V(111) surface [Im-3m, no. 229], 12.0 Å film
functional: r2SCAN
density of states N(E) averaged over approximately EF ± 0.2 eV: 1.597 states/eV per atom

SrSc2In3 [P4/mmm]
functional: HISS
density of states N(E) averaged over approximately EF ± 0.4 eV: 0.480 states/eV per atom

Ta3Nb3PdPt [R3, no. 146]
functional: mBEEF
calculated E_gap: 0.00 eV

CsSn2Br5 [Fmmm, no. 69], neutral vacancy on the bromine sublattice (4-fold site), 32-atom cell
functional: r2SCAN
average outward breathing displacement of the defect's nearest neighbours: 0.241 Å
displacement d_max of the most displaced host atom: 0.282 Å

Ti2WCo9 [R3m, no. 160], neutral titanium on the cobalt site (site 1 of 3), 36-atom cell, from the pure elements
functional: HSE06
remark: doubtful: it includes the strain energy of another functional's geometry
formation enthalpy: -0.35 eV

YCo2SiP [I4mm], S substituting for P, 1 in 5
functional: HSE06
remark: doubtful: it includes the strain energy of another functional's geometry
energy of substitution: 0.23 eV

Pt2CuIn [P4/mmm]
functional: r2SCAN
density of states N(E) averaged over approximately EF ± 0.4 eV: 0.259 states/eV per atom
modulus of rigidity (Hill average): 68.47 GPa
E_VRH: 183.5 GPa
elastic tensor component C11: 257.5 GPa
elastic tensor component C12: 155.8 GPa
elastic tensor component C13: 160.1 GPa

Tl3AgH4 [Imm2]
functional: LAK
threshold energy for strong absorption (10 per micrometer): 1.943 eV
reflectance R at λ = 589 nm: 41.88 %
refractive index n (λ = 589 nm): 4.395
extinction coefficient κ (λ = 589 nm): 1.068
refractive index n (λ = 193 nm): 1.290
extinction coefficient κ (λ = 193 nm): 1.693

Pb5Sn2Se7 [Immm, no. 71], neutral tin on the selenium site (site 4 of 4), 28-atom cell
functional: PBEsol
calculated E_LUMO − E_HOMO: 0.000 eV

Mo9Pt2Ag [P2/m, no. 10], neutral vacancy on the platinum sublattice, 24-atom cell
functional: r2SCAN
average outward breathing displacement of the defect's nearest neighbours: -0.049 Å
displacement d_max of the most displaced host atom: 0.069 Å

SrLa5In4 [P4/mmm, no. 123]
functional: optPBE-vdW
density of states N(E) averaged over approximately EF ± 0.2 eV: 0.974 states/eV per atom

TaRuCo2 [I4/mmm, no. 139], neutral vacancy on the ruthenium sublattice, 32-atom cell
functional: vdW-DF-cx
density of states N(E) averaged over approximately EF ± 0.4 eV: 1.188 states/eV per atom

B5N4P [Imm2, no. 44], neutral lithium interstitial defect, 70-atom cell, from the pure elements
functional: PET-MAD-S 1.6+D3(BJ) (machine-learned potential)
remark: doubtful: the cell isn't fully relaxed
formation enthalpy: 3.56 eV

CaNiPt3O8 [R-3m, no. 166], neutral vacancy on the oxygen sublattice (next to 1 Ni and 2 Pt), 26-atom cell
functional: PBEsol
total magnetization of the cell: 4 μ_B
largest atomic spin magnetic moment: 1.580 μ_B

MoFe2Al [Fm-3m, no. 225], chromium incorporated on the molybdenum sublattice, 1 in 8
functional: PBEsol
remark: not the ground state
energy of substitution: 0.04 eV

Sb2SnSe5 [P1, no. 1], neutral vacancy on the antimony sublattice (site 1 of 2), 32-atom cell
functional: rVV10
total magnetization of the cell: 1 μ_B
largest atomic spin magnetic moment: 0.211 μ_B